With MACE-MPA-0 (machine-learned potential), we obtain for Ta<sub>8</sub>In (I4/mmm) an incompressibility of 188 GPa.